Computed values

Within r²SCAN, MgPo6Te2 in P4/nmm is found to have a second-highest principal plasma energy divided by the highest of 1.
β-brass (CuZn) was studied in r2SCAN+rVV10, where its second-highest principal plasma energy divided by the highest equals 1.
Y2PCl2 in R-3m was studied in r2SCAN+rVV10, where its second-highest principal plasma energy divided by the highest equals 1.
Within r2SCAN+rVV10, AcCBr in C2/m is found to have a second-highest principal plasma energy divided by the highest of 0.70.
PdAu2Al6 in Immm was studied in r²SCAN, where its second-highest principal plasma energy divided by the highest equals 0.97.
Ga2BiAs in P-4m2 was studied in r2SCAN+rVV10 (remark: only rough, in a semimetal), where its second-highest principal plasma energy divided by the highest equals 1.
Within r²SCAN, K9Ca3Rh4Si4 in P4/nmm is found to have a second-highest principal plasma energy divided by the highest of 1, an average interband ε_2 from 800 to 2500 nm of 9.1, a volume-normalized absorption cross-section of a small spherical particle in water, averaged over λ = 700–1350 nm of 21.1 μm² per μm³ and a volume-normalized absorption cross-section of a small spherical particle in water, averaged over λ = 400–700 nm of 57.7 μm² per μm³.
Sr2As in I4/mmm was studied in r²SCAN (remark: only rough, in a semimetal), where its second-highest principal plasma energy divided by the highest equals 1.
NaBi in P4/mmm was studied in r²SCAN, where its second-highest principal plasma energy divided by the highest equals 1.
Within r2SCAN+rVV10, thorium monotelluride in P-6m2 is found to have a second-highest principal plasma energy divided by the highest of 1.
Within r2SCAN+rVV10, AcTeSe in P4bm is found to have a second-highest principal plasma energy divided by the highest of 1.
NbSeS in P63mc was studied in r2SCAN+rVV10, where its second-highest principal plasma energy divided by the highest equals 1.
CaAl2TaN4 in P-3m1 was studied in r2SCAN+rVV10, where its second-highest principal plasma energy divided by the highest equals 1.
Within r²SCAN, Li3MgPd2Ge2 in R3m is found to have a second-highest principal plasma energy divided by the highest of 1.
Within r2SCAN+rVV10, Hg4TaCl6 in P-31m is found to have a second-highest principal plasma energy divided by the highest of 1.
Within r²SCAN, K2Pt2B in I4cm is found to have a second-highest principal plasma energy divided by the highest of 1.
Within r²SCAN, Li9Cu5Si5 in R3m is found to have a second-highest principal plasma energy divided by the highest of 1.
LiCu3S8 in R-3 was studied in r²SCAN, where its second-highest principal plasma energy divided by the highest equals 1, its average interband ε_2 from 800 to 2500 nm equals 12.1, its volume-normalized absorption cross-section of a small spherical particle in water, averaged over λ = 700–1350 nm equals 26.1 μm² per μm³ and its volume-normalized absorption cross-section of a small spherical particle in water, averaged over λ = 400–700 nm equals 13.5 μm² per μm³.
LiCu2Si in Fm-3m was studied in r²SCAN, where its second-highest principal plasma energy divided by the highest equals 1.
Within r²SCAN, AcB6 in Pm-3m is found to have a second-highest principal plasma energy divided by the highest of 1.
Within r²SCAN, LiPtAl2 in Fm-3m is found to have a second-highest principal plasma energy divided by the highest of 1.
Within r2SCAN+rVV10, CaTaN2 in R-3m is found to have a second-highest principal plasma energy divided by the highest of 1.
Within r²SCAN, NaW2O6 in P4/mmm is found to have a second-highest principal plasma energy divided by the highest of 0.98, an average interband ε_2 from 800 to 2500 nm of 0.5, a volume-normalized absorption cross-section of a small spherical particle in water, averaged over λ = 700–1350 nm of 49.0 μm² per μm³ and a volume-normalized absorption cross-section of a small spherical particle in water, averaged over λ = 400–700 nm of 3.4 μm² per μm³.